At the LAK level, AlYLaZn (F-43m, cubic) shows a density of states within about 0.2 eV of the Fermi level of 0.625 states/eV per atom and a mean Fermi velocity of 3.907 10⁵ m/s.
According to r2SCAN, MoRu4Nb3 (P4/mmm, tetragonal) (on the lattice of Nb3W4Mo) has a density of states within about 0.2 eV of the Fermi level of 1.511 states/eV per atom.
According to r2SCAN, In5N2PAs2 (R3m, rhombohedral) has a density of states within about 0.2 eV of the Fermi level of 0.077 states/eV per atom.
At the HSE06 level, AgCuBr6 (R-3) (remark: doubtful: a missing or small moment may come from starting with too little spin, or none) shows a density of states within about 0.2 eV of the Fermi level of 0.559 states/eV per atom.